Calculated properties

Calculations on a monoclinic Ag5Al3(101) slab (C2/m, #12) with r²SCAN yield an E_surf of 0.8 J m-2.
With r²SCAN, we obtain for a cubic ScFeCo2(111) slab (Fm-3m, #225) an E_surf of 2.2 J m-2.